The recoil ejection of H from the surface of H-terminated Si(110) with an additional 6.4 H per nm² (kick along the outward normal to the H atom, which has 1 H-Si bond to the surface and is outermost, 1.25 nm² cell at 0 K, one trajectory after a recoil of 4.058 eV) was studied in r²SCAN molecular dynamics, where its greatest force pulling the H back equals 3.09 eV/Å, its rise of the H at the greatest force equals 0.62 Å, its angle of its flight from the normal (as the H comes clear) equals 29 degrees, its kinetic energy of its lateral motion (as the H comes clear) equals 0.06 eV, its kinetic energy of the slab (as the H comes clear) equals 0.07 eV and its largest displacement in the slab (as the H comes clear) equals 0.21 Å.